Calculated properties

* trigonal AlGa₅Sb₆ (P3m1): r²SCAN lattice constant a 4.342 Å, lattice constant c 21.26 Å
* cubic KSF, Cs-on-K substitution (Cs_K), 1 in 8: r²SCAN lattice constant a 8.154 Å, mean distance from the doped site to its 12 nearest neighbours 3.015 Å
* orthorhombic Co2C (Pnnm), N substituting for C, under +3.6% of biaxial strain in the (001) plane, 25% N: PBE lattice constant a 4.516 Å, lattice constant b 4.519 Å, lattice constant c 2.790 Å, mean distance from the doped site to its 6 nearest neighbours 1.899 Å, change in volume per atom 0.068 %
* 4H-ZnS (P63mc), under +1.6% of biaxial strain in the (0001) plane: PBEsol lattice constant a 3.847 Å, lattice constant c 12.28 Å; vs measured: unstrained ZnS (4H, P63mc): a = 3.81, c = 12.46 Å
* rhombohedral Au₂In₃Sb (R3m): PBEsol lattice constant a 4.647 Å, lattice constant c 23.02 Å
* InGaN2 (P3m1), O substituting for N (site 5 of 6), 1 in 18: LDA lattice constant a 3.316 Å, lattice constant c 16.44 Å, mean distance from the doped site to its 4 nearest neighbours 2.101 Å, change in volume per atom 0.376 %
* rhombohedral CdS₄SeZn₄ (R3m): PBE lattice constant a 3.936 Å, lattice constant c 49.01 Å, density 4.404 g/cm³, mean distance to the nearest neighbour 2.395 Å, shortest distance between two atoms 2.357 Å
* tetragonal CaO₆SrTi₂ (I4̄2m), Cl-on-O substitution (Cl_O) (site 2 of 2), 16.7% Cl: PBEsol lattice constant a 5.504 Å, lattice constant c 8.940 Å, mean distance from the doped site to its 2 nearest neighbours 2.524 Å, change in volume per atom 18.33 %